At the DFT-r2SCAN level, a neutral sulfur vacancy (V_S) (site 2 of 6) in Cd₄HgZnS₆ (space group P3m1, No. 156) (36-site supercell) shows an average nearest-neighbor outward relaxation at the defect site of 0.063 Å and a maximum host-atom displacement of 0.805 Å.
At the DFT-r2SCAN level, Ti3Ga2N (space group P4132) shows an a-axis lattice constant of 6.835 Å, a density ρ of 6.180 g cm⁻³, an average nearest-neighbor distance of 2.261 Å and a minimum interatomic distance of 2.129 Å.
According to PET-OMat-S (machine-learned potential), a (010)-oriented surface of ScHf₅C₆ (space group C2/m, No. 12) (t_film = 4.9 Å) has a surface energy of 3.52 J/m².
At the PET-OMat-S (machine-learned potential) level, CoRuNi₄Cu₆ (space group Cm, No. 8) shows a speed of sound (shear waves, polycrystal) of 2.730 km/s and an elastic-constant Debye temperature T_D of 402.7 K.
At the DFT (LDA) level, a (110)-oriented surface of InGeI₃ (space group Cmcm, No. 63) (t_film = 12.4 Å) (remark: doubtful: the cells may differ in a second way, such as a distortion that only some of them made, so their differences needn't come from the stated change) shows an electron affinity χ of 4.11 eV.
According to MS-PBEl, Sc substituting for Ti in TiV5 (space group C2/m) (1 in 4) (remark: doubtful: it includes the strain energy of another functional's geometry) has a ΔE_sub of 1.01 eV.
According to HISS, MgRhCo₂C (space group Pmmm, No. 47) (remark: doubtful: the cells may be in different spin or electronic states, so their differences needn't come from the stated change) has an average DOS within approximately ±0.4 eV of the Fermi level of 0.246 states/eV per atom, a spin polarisation in the vicinity of the Fermi level of -3.64 % and a maximum spin magnetic moment on a single atom of 1.883 μ_B.
According to DFT-PBEsol, a (010)-oriented surface of GaAl₂P₃ (space group Cmc2₁, No. 36) (t_film = 10.0 Å) has an ionisation energy of 5.56 eV.
According to DFT-HSE06, Hf₂PtGe₂ (space group C2/m, No. 12) has an average DOS within approximately ±0.4 eV of the Fermi level of 0.288 states/eV per atom.
At the HISS level, Cd2HgSTe2 (space group I-4m2) shows a computed largest energy gap near the Fermi level of 1.121 eV and a computed energy separation between the highest filled and lowest empty states of 1.121 eV.
At the PBEsol+SOC level, a (110)-oriented surface of GdCu₂In (space group Fm-3m, No. 225) (t_film = 4.6 Å) shows a net magnetic moment μ of 1.79 μ_B/atom.
At the DFT-PBEsol level, selenium substituting for sulfur (Se_S) in Co₂AgS₄ (space group I4₁/amd, No. 141) (1 in every 16 substituted) shows a ΔE_sub of 0.31 eV.
According to r2SCAN+D3(BJ), La2NTe (space group P4/nmm) (remark: doubtful: it includes the strain energy of another functional's geometry) has a formation energy per atom of -1.79 eV per atom.
At the DFT-PBEsol level, a neutral Si interstitial in CoNi3Si8 (space group Cmmm) (24-atom cell, from the pure elements) shows a ΔE_f of 4.27 eV.
According to DFT-PBEsol, a (010)-oriented surface of Ba₃IrO₆ (space group C2/m, No. 12) (t_film = 12.0 Å) (remark: not the ground state) has a surface energy of 0.71 J/m².
According to DFT-HSE06, a neutral Mg-on-Au antisite (site 1 of 4) in Mg2MnAu9 (space group P4/mmm) (24-atom cell, from the pure elements) (remark: doubtful: it includes the strain energy of another functional's geometry) has a ΔE_f of -0.57 eV.
At the r2SCAN+rVV10 level, Ru₃Al₂Si (space group P2/m, No. 10) shows an average DOS within approximately ±0.4 eV of the Fermi level of 0.533 states/eV per atom.
At the DFT-r2SCAN level, Na₂Li₂TaNb₃Te₈ (space group Cm, No. 8) (remark: doubtful) shows an electron effective mass m* of 0.53 mₑ.
According to r2SCAN+rVV10, silicon substituting for bismuth (Si_Bi) in Li₂AgBiCl₆ (space group R3, No. 146) (1 in every 4 substituted) has a total magnetic moment per cell of 1 μ_B and a maximum spin magnetic moment on a single atom of 0.356 μ_B.
According to DFT-HSE06, a neutral bismuth vacancy (V_Bi) in YGeBi (space group Cmcm, No. 63) (pure-element reservoirs, 30-atom supercell) (remark: doubtful: it includes the strain energy of another functional's geometry) has a ΔE_f of -0.50 eV.
According to DFT-r2SCAN, a neutral chromium vacancy (V_Cr) in Ca₂CrTaO₆ (space group C2/m, No. 12) (pure-element reservoirs, 40-atom supercell) (remark: not the ground state; doubtful) has a ΔE_f of 8.87 eV.
At the DFT-PBEsol level, D019 WIr₃ shows an average DOS within approximately ±0.4 eV of the Fermi level of 0.552 states/eV per atom.
According to optB88-vdW, a neutral sulfur vacancy (V_S) (site 5 of 6) in Zn₇S₆Se (space group Cm, No. 8) (28-site supercell) has a computed largest energy gap near the Fermi level of 1.941 eV and a computed energy separation between the highest filled and lowest empty states of 1.941 eV.
According to SevenNet-l3i5 (machine-learned potential), a neutral Ta vacancy (next to 4 Rh and 4 Ta) in Ta5Rh (space group Cmmm) (36-atom cell, Ta-rich) has a ΔE_f of 2.08 eV.
At the DFT-HSE06 level, selenium substituting for tellurium (Se_Te) in cinnabar CdTe (space group P3₁21, No. 152) (1 in every 12 substituted) (remark: doubtful: it includes the strain energy of another functional's geometry) shows a ΔE_sub of -0.25 eV.
According to PBEsol+D3(BJ), neutral selenium on the sulfur site (Se_S) (site 2 of 2) in In₃Se₂S (space group P3m1, No. 156) (36-site supercell) has a computed largest energy gap near the Fermi level of 0.452 eV and a computed energy separation between the highest filled and lowest empty states of 0.452 eV.
At the DFT (LDA) level, a (100)-oriented surface of Ag₂HgSI₂ (space group Cmc2₁, No. 36) (t_film = 20.3 Å) (remark: doubtful: it includes the strain energy of another functional's geometry) shows a surface energy of 0.21 J/m².
According to MS-B86bl, hafnium substituting for tantalum (Hf_Ta) in TaIr₄Al₅ (space group P4/mmm, No. 123) (1 in every 4 substituted) has an average DOS within approximately ±0.4 eV of the Fermi level of 0.249 states/eV per atom.
According to PBE0, Ba4Bi2S (space group C2/m) has a computed largest energy gap near the Fermi level of 1.432 eV and a computed energy separation between the highest filled and lowest empty states of 1.432 eV.
At the HISS level, Mn3Re3Cd2Ge4 (space group Cmmm) (remark: doubtful: the cell and its end members may not have kept one structure) shows a ΔH_mix relative to Mn₃CdGe₂ (P6/mmm) and Re₃CdGe₂ (P6/mmm) of -52.83 meV/atom.
At the r2SCAN+D3(BJ) level, Cl substituting for O in K3WO3F3 (space group R3) (1 in 9) shows a total magnetic moment per cell of 1 μ_B.
At the r2SCAN+D3(BJ)-ATM level, a neutral La vacancy in LaRhSiN (space group P4/nmm) (32-atom cell, from the pure elements) shows a ΔE_f of 4.80 eV.